Relaxed structures from a DFT study of a regular Hf-O bond near the interface of amorphous HfO2 on amorphous SiO2

They can include metastable forms and reference structures, such as a clean host or a free molecule. Learned potentials proposed many of the starting structures, and made any amorphous part.

A reaction's end (H2Hf40O150Si35), relaxed in r2SCAN:
227
Lattice="11 0 0 0 11 0 0 0 24.3671" pbc="T T T"
O 7.204 3.762 -0.001
Si 8.072 2.384 0.143
Hf 8.057 7.372 0.153
Hf 3.307 10.749 0.21
H 4.834 2.534 0.354
H 5.314 3.078 0.521
O 1.265 3.255 0.561
O 0.825 8.722 0.594
O 7.091 1.271 0.858
Hf 4.338 7.597 0.909
O 9.368 2.789 1.075
Hf 10.616 4.609 1.155
O 6.251 7.999 1.209
O 1.629 0.28 1.253
O 9.047 8.741 1.402
Hf 10.813 10.401 1.39
O 8.733 5.851 1.499
Hf 7.268 10.12 1.462
O 3.947 0.92 1.865
O 3.46 9.29 1.875
O 9.009 0.148 2.003
Hf 2.176 2.092 2.121
O 0.66 5.861 2.294
O 3.429 6.713 2.473
O 4.075 3.39 2.618
Hf 5.614 1.989 2.668
O 0.148 1.374 2.912
O 7.356 3.031 2.925
O 5.835 10.839 2.902
O 0.193 9.142 3.014
Hf 9.228 1.894 3.111
O 9.798 4.13 3.235
Hf 7.896 4.985 3.206
Hf 1.617 7.637 3.218
O 7.522 9.15 3.287
O 1.445 3.445 3.436
Hf 9.318 8.296 3.413
Hf 3.717 10.471 3.495
O 5.972 5.517 3.629
Hf 3.999 5.116 3.7
O 2.516 1 3.948
O 8.332 6.679 4.335
O 8.164 0.613 4.369
Hf 0.372 4.99 4.351
O 10.901 7.106 4.404
O 2.749 8.77 4.457
O 5.335 1.721 4.609
O 2.179 5.989 4.601
Hf 6.667 10.118 4.835
Hf 1.104 1.976 5.034
O 9.99 2.329 5.174
O 4.68 10.197 5.209
O 9.257 9.105 5.31
O 3.878 3.907 5.351
O 7.637 4.427 5.434
O 6.144 8.188 5.439
O 4.478 6.31 5.578
O 0.276 0.16 5.711
Hf 6.542 6.238 5.696
O 1.269 3.888 5.843
O 10.166 5.304 6.044
Hf 9.192 0.335 6.083
Hf 4.117 8.384 6.126
Hf 9.822 7.312 6.22
Hf 4.45 2.211 6.334
O 2.425 1.652 6.626
Hf 9.068 3.618 6.578
Hf 2.748 5.164 6.603
O 7.283 10.652 6.692
O 8.042 6.805 7.064
O 0.458 8.035 7.13
O 8.371 1.83 7.157
O 2.769 9.729 7.343
Hf 0.814 10.075 7.263
O 3.145 7.036 7.45
O 4.88 0.568 7.531
O 5.917 2.894 7.586
O 9.781 10.307 7.773
O 5.078 8.751 7.888
O 10.993 3.049 8.005
O 3.417 3.696 7.954
O 1.253 5.508 8.043
O 5.827 5.774 8.064
Hf 6.76 0.981 8.226
Hf 1.824 2.255 8.511
O 8.783 4.245 8.489
O 0.871 0.474 8.707
Hf 1.669 7.413 8.803
Hf 4.019 10.343 8.942
Hf 7.785 6.042 8.95
Hf 5.107 4.014 9.234
Hf 10.812 4.63 9.232
O 9.785 6.499 9.251
Hf 4.898 7.372 9.328
O 3.322 1.272 9.5
O 8.425 1.129 9.649
O 0.422 8.947 9.574
O 6.09 10.451 9.589
O 3.182 8.493 9.663
Hf 10.071 10.815 9.741
O 6.932 7.605 9.806
O 3.79 5.79 9.916
O 5.96 2.208 10.043
O 6.865 4.639 10.197
O 1.382 3.539 10.269
O 1.068 6.281 10.51
Hf 7.967 2.922 10.575
O 9.051 9.27 10.651
O 9.834 3.708 10.894
Hf 10.406 7.683 10.891
O 3.989 3.64 11.008
Hf 7.044 9.357 10.995
O 10.815 0.902 11.162
O 5.118 8.322 11.287
O 3.89 10.58 11.259
Hf 4.194 1.665 11.383
Hf 2.591 5.068 11.446
Hf 0.269 2.621 11.891
O 8.983 6.638 11.905
Si 4.174 9.298 12.199
O 7.34 10.892 12.166
O 2.366 1.881 12.323
O 7.84 2.443 12.44
O 0.34 7.955 12.575
O 5.423 1.56 12.906
Si 6.99 1.19 13.049
O 1.043 4.361 12.952
O 3.489 5.907 12.998
O 7.261 8.209 12.98
O 2.923 8.686 13.015
Si 8.397 7.059 13.328
O 5.211 9.738 13.404
Si 1.855 1.431 13.83
O 0.332 1.93 13.778
O 1.974 10.859 13.995
Si 0.055 7.639 14.123
Si 6.163 8.671 14.149
O 9.662 4.173 14.248
O 7.712 5.863 14.164
O 9.45 7.808 14.317
Si 0.257 4.587 14.401
Si 4.326 6.04 14.367
O 5.362 7.309 14.415
Si 2.308 9.352 14.376
O 7.432 0.919 14.582
O 5.077 4.612 14.593
O 0.44 6.169 14.625
O 2.82 2.165 14.876
O 0.972 8.666 14.955
Si 8.418 4.764 15.133
O 7.043 9.385 15.304
O 3.405 9.307 15.56
O 7.239 3.809 15.738
O 3.475 6.287 15.744
Si 7.669 10.852 15.749
O 0.736 3.904 15.783
Si 5.62 3.91 15.956
O 9.225 10.897 16.237
O 4.968 2.451 16.262
Si 3.416 2.004 16.367
O 9.152 5.459 16.394
O 0.326 1.447 16.819
O 3.108 0.521 16.903
Si 3.371 9.948 17.042
O 6.856 0.284 17.07
Si 0.917 2.963 17.078
O 5.086 4.824 17.207
Si 4.213 6.205 17.195
O 2.518 2.938 17.344
Si 10.03 0.664 17.428
O 5.327 7.355 17.445
O 4.783 9.841 17.735
Si 8.954 5.729 17.966
O 2.372 9.09 17.977
O 9.163 1.823 18.191
O 7.641 6.572 18.201
Si 6.183 10.385 18.209
O 3.104 6.488 18.342
O 0.176 3.496 18.422
O 10.222 6.549 18.516
Si 6.455 7.532 18.593
O 7.029 9.048 18.564
O 10.405 10.603 18.6
O 8.723 4.345 18.757
Si 9.712 3.111 19.02
Si 2.61 7.884 19.046
O 5.977 0.282 19.515
O 1.231 7.603 19.774
Si 10.686 7.232 19.896
O 5.92 7.118 20.069
Si 9.906 10.211 20.099
O 3.662 8.38 20.189
O 9.879 8.602 20.219
O 8.428 10.775 20.411
O 9.732 2.852 20.629
Si 7.035 0.532 20.691
O 7.243 2.117 20.794
O 10.479 6.172 21.112
Si 4.74 7.563 21.088
O 10.906 10.887 21.183
Si 8.425 2.87 21.592
O 3.96 6.286 21.708
O 7.891 4.357 21.921
O 6.363 0 22.049
O 5.414 8.526 22.228
Si 0.414 0.328 22.646
O 0.957 1.877 22.601
O 5.286 4.247 22.629
O 1.055 7.482 22.648
Si 10.676 6.572 22.674
O 2.661 4.09 22.779
Si 3.938 5.133 22.865
O 8.638 2.074 23.003
Si 6.145 9.746 23.01
O 1.715 10.269 22.964
Si 6.785 4.673 23.07
O 9.461 7.47 23.175
Si 1.999 2.778 23.486
O 6.838 6.207 23.476
Si 1.595 8.668 23.565
O 10.778 5.313 23.701
O 3.197 8.606 23.848
O 7.513 9.348 23.785
O 10.432 0.018 23.863
O 3.12 1.708 23.958
O 4.001 5.899 24.283
O 5.276 10.276 24.295

A reaction's end (H2Hf40O150Si35), relaxed in r2SCAN:
227
Lattice="11 0 0 0 11 0 0 0 24.3671" pbc="T T T"
O 7.03 3.668 0.071
Hf 3.333 10.66 0.143
Si 7.994 2.356 0.184
Hf 8.032 7.325 0.178
H 3.206 2.785 0.387
O 1.108 3.255 0.57
O 0.938 8.758 0.718
O 7.015 1.241 0.905
Hf 4.353 7.564 0.892
O 1.682 0.499 1.009
O 9.289 2.778 1.097
Hf 10.601 4.563 1.141
O 6.253 7.998 1.233
O 9.014 8.688 1.411
Hf 10.893 10.539 1.446
O 8.679 5.811 1.507
Hf 7.268 10.074 1.46
O 4.002 0.95 1.711
O 3.464 9.291 1.838
O 9.01 0.137 1.981
Hf 2.277 2.212 2.06
O 0.647 5.872 2.265
O 3.443 6.711 2.458
O 4.168 3.405 2.581
Hf 5.646 1.959 2.678
O 0.141 1.301 2.864
O 5.806 10.806 2.902
O 7.359 3.022 2.967
O 0.185 9.209 3.026
Hf 9.222 1.881 3.11
Hf 1.595 7.662 3.14
O 9.815 4.112 3.234
Hf 7.912 4.978 3.233
O 7.52 9.16 3.305
O 1.464 3.453 3.417
Hf 9.326 8.322 3.402
Hf 3.734 10.466 3.454
O 5.997 5.537 3.648
Hf 4.029 5.136 3.701
O 2.546 1.016 3.849
Hf 0.39 5.009 4.32
O 8.36 6.692 4.345
O 8.152 0.61 4.357
O 10.92 7.132 4.369
O 2.756 8.766 4.399
O 5.353 1.683 4.617
O 2.193 5.989 4.577
Hf 6.646 10.123 4.844
Hf 1.132 1.963 4.984
O 10.013 2.299 5.149
O 4.654 10.191 5.198
O 3.877 3.89 5.322
O 9.271 9.125 5.312
O 6.135 8.188 5.437
O 7.663 4.436 5.458
O 4.484 6.293 5.571
O 0.298 0.152 5.683
Hf 6.555 6.242 5.712
O 1.267 3.873 5.816
O 10.188 5.314 6.016
Hf 9.205 0.323 6.059
Hf 4.102 8.375 6.103
Hf 9.827 7.315 6.191
Hf 4.46 2.208 6.327
O 2.435 1.642 6.591
Hf 9.116 3.607 6.57
Hf 2.742 5.153 6.579
O 7.292 10.649 6.689
O 8.385 1.828 7.135
O 8.062 6.824 7.066
O 0.457 8.032 7.121
Hf 0.822 10.071 7.239
O 2.775 9.722 7.327
O 3.129 7.03 7.42
O 4.891 0.563 7.521
O 5.927 2.889 7.579
O 9.795 10.318 7.76
O 3.426 3.686 7.93
O 5.075 8.737 7.87
O 0 3.046 7.991
O 1.256 5.497 8.035
O 5.844 5.776 8.044
Hf 6.776 0.979 8.215
Hf 1.832 2.248 8.487
O 8.803 4.249 8.469
O 0.886 0.468 8.687
Hf 1.671 7.407 8.789
Hf 7.8 6.038 8.941
Hf 4.028 10.336 8.927
Hf 5.118 4.009 9.22
Hf 10.821 4.624 9.232
O 9.793 6.487 9.271
Hf 4.91 7.369 9.32
O 3.328 1.267 9.485
O 8.435 1.124 9.639
O 3.189 8.482 9.647
O 0.427 8.941 9.57
O 6.098 10.44 9.577
Hf 10.087 10.804 9.729
O 6.94 7.595 9.807
O 3.804 5.781 9.896
O 5.968 2.2 10.036
O 6.877 4.63 10.179
O 1.391 3.528 10.258
O 1.081 6.275 10.504
Hf 7.973 2.91 10.574
O 9.059 9.266 10.646
O 9.841 3.695 10.887
Hf 10.417 7.68 10.897
O 3.998 3.634 10.991
Hf 7.053 9.353 10.989
O 10.831 0.896 11.146
O 3.894 10.574 11.25
O 5.126 8.321 11.283
Hf 4.199 1.659 11.37
Hf 2.6 5.061 11.43
Hf 0.281 2.612 11.886
O 9.003 6.64 11.929
Si 4.186 9.298 12.197
O 7.344 10.891 12.157
O 2.378 1.883 12.323
O 7.841 2.439 12.439
O 0.359 7.966 12.574
O 5.424 1.555 12.898
Si 6.991 1.185 13.046
O 1.046 4.355 12.95
O 3.5 5.905 12.975
O 7.274 8.214 12.986
O 2.943 8.687 13.027
Si 8.416 7.073 13.347
O 5.224 9.742 13.4
Si 1.865 1.435 13.832
O 0.337 1.916 13.771
O 2.007 10.865 14.005
Si 0.073 7.651 14.122
Si 6.17 8.673 14.149
O 9.662 4.172 14.245
O 7.732 5.886 14.2
Si 4.329 6.042 14.348
O 9.47 7.835 14.324
Si 0.258 4.589 14.399
O 5.364 7.311 14.404
Si 2.333 9.357 14.388
O 7.431 0.913 14.58
O 5.081 4.616 14.583
O 0.441 6.172 14.614
O 2.811 2.188 14.883
O 0.995 8.668 14.959
Si 8.43 4.764 15.148
O 7.043 9.383 15.313
O 3.422 9.313 15.583
O 7.236 3.819 15.746
O 3.46 6.29 15.714
O 0.729 3.916 15.789
Si 7.649 10.859 15.763
Si 5.615 3.923 15.956
O 4.95 2.472 16.276
O 9.19 10.923 16.291
Si 3.397 2.021 16.378
O 9.189 5.421 16.416
O 0.289 1.479 16.842
O 3.085 0.533 16.899
O 6.797 0.289 17.06
Si 0.894 2.989 17.098
Si 3.35 9.96 17.063
O 5.078 4.852 17.195
Si 4.189 6.222 17.17
O 2.496 2.949 17.36
O 5.282 7.392 17.422
Si 10.002 0.7 17.472
O 4.735 9.87 17.811
Si 8.943 5.756 17.969
O 2.341 9.093 17.983
O 7.604 6.585 18.101
O 9.139 1.861 18.242
Si 6.159 10.399 18.226
O 3.073 6.489 18.314
O 0.154 3.527 18.445
O 10.176 6.625 18.525
Si 6.431 7.538 18.554
O 7.005 9.056 18.562
O 10.403 10.648 18.642
O 8.716 4.4 18.812
Si 2.595 7.879 19.041
Si 9.694 3.153 19.068
O 5.993 0.307 19.528
O 1.233 7.588 19.797
Si 10.677 7.263 19.914
O 5.917 7.084 20.028
Si 9.925 10.26 20.148
O 3.665 8.352 20.177
O 9.918 8.65 20.276
O 8.432 10.794 20.446
Si 7.038 0.545 20.713
O 9.701 2.895 20.682
O 7.221 2.132 20.834
O 10.455 6.179 21.103
Si 4.748 7.531 21.063
O 10.906 10.97 21.225
Si 8.396 2.881 21.65
O 3.977 6.253 21.695
O 7.844 4.349 22.03
O 6.356 10.995 22.063
O 5.445 8.494 22.19
Si 0.431 0.296 22.717
O 5.218 4.174 22.663
Si 10.604 6.532 22.68
O 1.049 1.798 22.809
O 2.629 4.064 22.767
O 0.997 7.415 22.755
Si 3.894 5.112 22.861
H 4.309 1.745 23.028
Si 6.169 9.706 22.991
O 1.677 10.165 22.965
O 8.579 2.055 23.051
O 9.384 7.436 23.149
O 3.436 1.352 23.17
Si 6.697 4.624 23.154
Si 2.147 2.74 23.611
O 6.734 6.154 23.575
Si 1.581 8.611 23.623
O 10.665 5.264 23.684
O 3.206 8.543 23.822
O 7.527 9.314 23.777
O 10.412 10.939 23.895
O 3.949 5.878 24.277
O 5.296 10.205 24.282

A reaction's end (H2Hf40O150Si35), relaxed in HSE06:
227
Lattice="11 0 0 0 11 0 0 0 24.3671" pbc="T T T"
Si 8.065 2.382 0.141
Hf 8.043 7.372 0.147
Hf 3.3 10.748 0.225
H 4.807 2.526 0.388
H 5.356 3.019 0.494
O 1.226 3.267 0.559
O 0.8 8.73 0.556
O 7.098 1.268 0.865
Hf 4.328 7.597 0.906
O 9.355 2.8 1.069
Hf 10.596 4.628 1.151
O 6.239 8.004 1.197
O 1.622 0.261 1.276
O 9.03 8.737 1.4
Hf 10.808 10.383 1.364
O 8.724 5.852 1.501
Hf 7.27 10.122 1.466
O 3.943 0.917 1.877
O 3.472 9.299 1.868
O 9.02 0.144 1.995
Hf 2.168 2.091 2.108
O 0.652 5.863 2.3
O 3.424 6.716 2.474
O 4.083 3.398 2.616
Hf 5.608 1.992 2.674
O 0.151 1.398 2.921
O 7.354 3.029 2.929
O 5.835 10.844 2.903
O 0.19 9.121 2.99
Hf 9.231 1.892 3.1
O 9.797 4.131 3.227
Hf 7.893 4.977 3.214
Hf 1.617 7.628 3.235
O 7.522 9.159 3.288
O 1.457 3.45 3.433
Hf 9.316 8.3 3.415
Hf 3.711 10.476 3.496
O 5.974 5.523 3.631
Hf 4 5.118 3.703
O 2.512 1.007 3.942
Hf 0.374 4.987 4.339
O 8.328 6.687 4.33
O 8.174 0.612 4.364
O 10.899 7.106 4.405
O 2.748 8.776 4.452
O 5.323 1.72 4.612
O 2.18 5.99 4.603
Hf 6.665 10.129 4.833
Hf 1.101 1.981 5.024
O 9.986 2.336 5.174
O 4.678 10.192 5.202
O 9.267 9.099 5.31
O 3.883 3.919 5.358
O 7.642 4.439 5.423
O 6.144 8.202 5.447
O 4.483 6.32 5.575
O 0.271 0.174 5.715
Hf 6.548 6.256 5.678
O 1.269 3.891 5.835
O 10.168 5.305 6.029
Hf 9.189 0.351 6.086
Hf 4.116 8.391 6.131
Hf 9.823 7.309 6.217
Hf 4.444 2.217 6.338
O 2.423 1.661 6.627
Hf 9.069 3.629 6.572
Hf 2.745 5.165 6.603
O 7.287 10.671 6.684
O 8.045 6.793 7.062
O 0.452 8.045 7.13
O 8.369 1.845 7.157
O 2.762 9.721 7.348
Hf 0.809 10.085 7.261
O 4.878 0.573 7.533
O 3.15 7.033 7.452
O 5.909 2.895 7.592
O 9.788 10.327 7.773
O 5.071 8.755 7.892
O 0.008 3.058 8.019
O 3.417 3.699 7.956
O 1.251 5.521 8.038
O 5.826 5.777 8.09
Hf 6.756 0.989 8.228
Hf 1.829 2.259 8.513
O 8.801 4.264 8.479
O 0.877 0.476 8.708
Hf 1.67 7.423 8.795
Hf 4.019 10.344 8.943
Hf 7.785 6.041 8.954
Hf 5.111 4.017 9.242
Hf 10.819 4.64 9.238
O 9.786 6.504 9.26
Hf 4.898 7.374 9.331
O 3.325 1.274 9.51
O 8.423 1.13 9.645
O 0.422 8.95 9.574
O 6.089 10.455 9.585
O 3.184 8.494 9.662
Hf 10.079 10.824 9.742
O 6.928 7.609 9.803
O 3.803 5.79 9.933
O 5.964 2.213 10.046
O 6.878 4.63 10.192
O 1.387 3.552 10.281
O 1.074 6.286 10.5
Hf 7.972 2.915 10.582
O 9.057 9.279 10.648
O 9.837 3.705 10.89
Hf 10.407 7.688 10.89
O 3.988 3.641 11.013
Hf 7.046 9.359 10.986
O 10.812 0.919 11.159
O 5.12 8.336 11.286
O 3.896 10.584 11.264
Hf 4.194 1.668 11.391
Hf 2.6 5.076 11.451
Hf 0.276 2.631 11.895
O 8.975 6.645 11.889
Si 4.177 9.304 12.203
O 7.337 10.883 12.166
O 2.368 1.887 12.34
O 7.85 2.429 12.44
O 0.343 7.92 12.578
O 5.434 1.558 12.902
Si 6.996 1.182 13.047
O 1.034 4.367 12.964
O 3.495 5.904 13.013
O 7.26 8.204 12.97
O 2.921 8.7 13.015
Si 8.393 7.052 13.313
O 5.211 9.731 13.411
Si 1.841 1.428 13.837
O 0.33 1.949 13.784
O 1.92 10.853 13.973
O 7.711 5.848 14.136
Si 0.049 7.62 14.123
Si 6.172 8.668 14.143
O 9.66 4.173 14.281
O 9.445 7.791 14.303
Si 0.255 4.579 14.418
Si 4.336 6.042 14.376
O 5.373 7.308 14.417
Si 2.282 9.359 14.367
O 7.444 0.911 14.576
O 5.079 4.613 14.604
O 0.434 6.159 14.647
O 2.816 2.12 14.898
O 0.959 8.657 14.948
Si 8.408 4.776 15.137
O 7.064 9.38 15.287
O 3.368 9.341 15.556
O 7.237 3.816 15.742
Si 7.686 10.843 15.738
O 0.737 3.901 15.8
O 3.5 6.294 15.758
Si 5.62 3.905 15.962
O 9.24 10.896 16.228
O 4.969 2.447 16.26
Si 3.423 1.995 16.386
O 9.105 5.511 16.392
O 0.339 1.441 16.819
O 3.133 0.527 16.961
Si 3.374 9.949 17.047
O 6.873 0.261 17.059
Si 0.927 2.954 17.088
O 5.083 4.804 17.217
Si 4.236 6.196 17.206
O 2.526 2.939 17.349
Si 10.043 0.658 17.421
O 5.373 7.317 17.458
O 4.806 9.803 17.688
Si 8.964 5.73 17.975
O 2.388 9.092 17.992
O 9.179 1.812 18.187
Si 6.19 10.363 18.189
O 3.132 6.497 18.349
O 7.672 6.565 18.306
O 0.195 3.47 18.44
O 10.247 6.534 18.511
Si 6.47 7.522 18.625
O 7.034 9.038 18.572
O 10.418 10.597 18.59
O 8.747 4.326 18.724
Si 9.723 3.095 19.019
Si 2.622 7.882 19.052
O 5.979 0.269 19.488
O 1.244 7.582 19.767
Si 10.699 7.226 19.888
O 5.912 7.13 20.094
Si 9.917 10.209 20.086
O 3.658 8.382 20.206
O 9.903 8.603 20.203
O 8.435 10.764 20.389
O 9.712 2.849 20.628
Si 7.036 0.507 20.666
O 7.234 2.089 20.789
O 10.475 6.18 21.11
Si 4.728 7.56 21.105
O 10.909 10.892 21.172
Si 8.404 2.856 21.586
O 3.948 6.278 21.708
O 7.86 4.336 21.911
O 6.361 10.958 22.011
O 5.395 8.505 22.258
Si 0.425 0.336 22.629
O 0.974 1.88 22.586
O 5.267 4.243 22.635
O 1.039 7.506 22.625
Si 10.665 6.591 22.667
O 2.649 4.092 22.789
Si 3.925 5.133 22.868
O 8.623 2.072 23.002
Si 6.133 9.739 23.007
O 1.724 10.281 22.951
Si 6.768 4.66 23.067
O 9.442 7.477 23.164
Si 1.976 2.792 23.499
O 6.837 6.187 23.481
Si 1.587 8.683 23.544
O 10.774 5.345 23.704
O 10.447 0.033 23.847
O 7.497 9.349 23.789
O 3.18 8.613 23.857
O 3.08 1.737 24.035
O 3.988 5.904 24.279
O 5.262 10.299 24.27
O 7.184 3.748 24.36

A reaction's end (H2Hf40O150Si35), relaxed in HSE06:
227
Lattice="11 0 0 0 11 0 0 0 24.3671" pbc="T T T"
O 7.012 3.647 0.069
Hf 3.337 10.674 0.135
Si 7.989 2.349 0.185
Hf 8.017 7.313 0.176
H 3.205 2.794 0.387
O 1.106 3.258 0.57
O 0.932 8.789 0.699
O 7.024 1.234 0.917
Hf 4.338 7.57 0.883
O 1.69 0.516 1
O 9.283 2.778 1.092
Hf 10.595 4.569 1.135
O 6.237 7.999 1.222
O 8.982 8.666 1.417
Hf 10.909 10.551 1.439
O 8.678 5.796 1.504
Hf 7.269 10.065 1.462
O 4.004 0.957 1.714
O 3.467 9.304 1.826
O 9.02 0.121 1.978
Hf 2.281 2.219 2.06
O 0.644 5.866 2.27
O 3.44 6.714 2.455
O 4.168 3.411 2.586
Hf 5.643 1.961 2.681
O 0.139 1.294 2.861
O 5.804 10.81 2.903
O 7.36 3.018 2.968
O 0.183 9.197 3.008
Hf 9.222 1.871 3.1
O 9.816 4.106 3.227
Hf 7.916 4.968 3.236
Hf 1.596 7.655 3.152
O 7.516 9.169 3.311
O 1.456 3.445 3.417
Hf 9.324 8.333 3.404
Hf 3.731 10.469 3.448
O 6.005 5.541 3.65
Hf 4.036 5.145 3.706
O 2.542 1.019 3.843
Hf 0.392 5.005 4.309
O 8.358 6.701 4.339
O 8.156 0.609 4.354
O 10.919 7.132 4.364
O 2.758 8.768 4.39
O 5.341 1.683 4.616
O 2.196 5.987 4.574
Hf 6.641 10.134 4.843
Hf 1.131 1.961 4.982
O 10.012 2.298 5.144
O 4.649 10.186 5.189
O 3.883 3.901 5.327
O 9.281 9.123 5.316
O 7.672 4.446 5.447
O 6.134 8.201 5.446
O 4.493 6.301 5.565
O 0.296 0.161 5.694
Hf 6.566 6.259 5.692
O 1.268 3.875 5.808
O 10.192 5.313 5.998
Hf 9.202 0.332 6.062
Hf 4.101 8.38 6.106
Hf 9.829 7.311 6.184
Hf 4.457 2.213 6.331
O 2.435 1.65 6.592
Hf 9.121 3.614 6.564
Hf 2.738 5.151 6.577
O 7.295 10.665 6.682
O 8.385 1.839 7.134
O 8.068 6.814 7.063
O 0.451 8.036 7.121
Hf 0.815 10.074 7.245
O 2.767 9.714 7.332
O 3.129 7.026 7.414
O 4.89 0.567 7.523
O 5.921 2.888 7.585
O 9.799 10.334 7.763
O 3.427 3.687 7.931
O 5.068 8.737 7.873
O 0.014 3.053 8.001
O 1.256 5.505 8.033
O 5.843 5.778 8.069
Hf 6.774 0.985 8.217
Hf 1.836 2.25 8.491
O 8.823 4.268 8.454
O 0.89 0.47 8.69
Hf 1.674 7.412 8.781
Hf 7.801 6.035 8.941
Hf 4.03 10.334 8.925
Hf 5.123 4.01 9.226
Hf 10.827 4.631 9.238
O 9.792 6.488 9.287
Hf 4.913 7.37 9.324
O 3.33 1.266 9.494
O 8.432 1.125 9.636
O 3.193 8.48 9.646
O 0.427 8.942 9.567
O 6.099 10.441 9.571
Hf 10.092 10.813 9.733
O 6.939 7.596 9.806
O 3.816 5.78 9.91
O 5.971 2.204 10.038
O 6.892 4.619 10.173
O 1.394 3.537 10.268
O 1.088 6.28 10.497
Hf 7.975 2.9 10.585
O 9.066 9.272 10.644
O 9.843 3.687 10.882
Hf 10.42 7.685 10.898
O 3.997 3.632 10.993
Hf 7.056 9.353 10.982
O 10.826 0.908 11.147
O 5.13 8.332 11.284
O 3.903 10.576 11.254
Hf 4.199 1.66 11.377
Hf 2.609 5.067 11.434
Hf 0.286 2.619 11.891
O 9.003 6.648 11.926
Si 4.191 9.303 12.202
O 7.342 10.883 12.157
O 2.379 1.884 12.338
O 7.847 2.425 12.444
O 0.364 7.944 12.578
O 5.432 1.55 12.895
Si 6.994 1.175 13.047
O 1.038 4.357 12.96
O 3.509 5.9 12.985
O 7.276 8.21 12.982
O 2.943 8.702 13.028
Si 8.418 7.071 13.343
O 5.226 9.736 13.407
Si 1.856 1.433 13.84
O 0.337 1.931 13.776
O 1.964 10.861 13.996
Si 0.071 7.638 14.123
Si 6.178 8.669 14.146
O 7.738 5.881 14.189
O 9.66 4.17 14.268
O 9.471 7.829 14.318
Si 0.255 4.583 14.411
Si 4.338 6.042 14.355
O 5.373 7.309 14.405
Si 2.316 9.363 14.384
O 7.438 0.902 14.577
O 5.084 4.617 14.593
O 0.433 6.165 14.627
O 2.808 2.156 14.901
O 0.99 8.658 14.956
Si 8.426 4.771 15.155
O 7.058 9.378 15.303
O 3.396 9.341 15.582
O 3.479 6.294 15.722
O 7.234 3.828 15.752
O 0.729 3.915 15.802
Si 7.661 10.849 15.758
Si 5.615 3.922 15.963
O 4.948 2.473 16.278
O 9.2 10.925 16.288
Si 3.399 2.017 16.394
O 9.17 5.445 16.419
O 0.295 1.48 16.845
O 3.098 0.539 16.942
O 6.809 0.271 17.053
Si 0.898 2.986 17.107
Si 3.349 9.965 17.07
O 5.076 4.841 17.203
Si 4.202 6.216 17.177
O 2.498 2.951 17.366
O 5.307 7.369 17.434
Si 10.009 0.701 17.469
O 4.749 9.846 17.781
Si 8.954 5.758 17.978
O 2.351 9.095 17.995
O 9.149 1.859 18.24
O 7.624 6.585 18.153
Si 6.162 10.385 18.214
O 3.086 6.494 18.314
O 0.164 3.512 18.46
O 10.193 6.618 18.527
Si 6.44 7.531 18.575
O 7.003 9.049 18.572
O 10.413 10.651 18.638
O 8.733 4.393 18.801
Si 2.605 7.877 19.044
Si 9.699 3.145 19.07
O 5.992 0.3 19.509
O 1.245 7.576 19.795
Si 10.69 7.263 19.913
O 5.919 7.085 20.044
Si 9.933 10.261 20.14
O 3.67 8.347 20.184
O 9.94 8.655 20.265
O 8.435 10.785 20.424
Si 7.038 0.523 20.694
O 9.683 2.891 20.683
O 7.213 2.108 20.835
O 10.46 6.189 21.106
Si 4.745 7.521 21.07
O 10.899 10.978 21.223
Si 8.379 2.867 21.648
O 3.973 6.24 21.687
O 7.817 4.328 22.028
O 6.357 10.955 22.033
O 5.435 8.47 22.209
Si 0.431 0.309 22.709
O 5.2 4.164 22.671
Si 10.599 6.546 22.68
O 0.978 7.447 22.75
O 1.04 1.811 22.802
O 2.62 4.066 22.771
Si 3.883 5.11 22.86
H 4.281 1.769 22.987
Si 6.166 9.691 22.986
O 1.681 10.185 22.951
O 8.566 2.05 23.052
O 9.363 7.426 23.145
O 3.421 1.372 23.168
Si 6.68 4.605 23.157
Si 2.139 2.742 23.612
O 6.725 6.129 23.586
Si 1.574 8.637 23.61
O 10.677 5.287 23.69
O 3.193 8.561 23.82
O 7.517 9.303 23.779
O 10.422 10.951 23.891
O 3.935 5.889 24.265
O 5.293 10.216 24.262
